Q: What does GGA-PBEsol give for ordered In0.6Al0.4N in Cm, #8?
A: The calculated electronic band gap is 0.7 eV.
As measured, In0.6Al0.4N (alloy, P63mc) has an optical gap of 2.3 eV (film, 298 K, apparent gap, high residual carrier concentration, optical transmittance).

Task: estimate the GGA-PBEsol result for Si2SeS3 in C2.
Answer: calculated electronic band gap 2.6 eV